Simulation summary

Q: What does DFT-PBE give for Al3As2PO12 (space group #5)?
A: The mixing energy relative to AlAsO4 and AlPO4 in the P3121 structure is 0.964 meV per atom.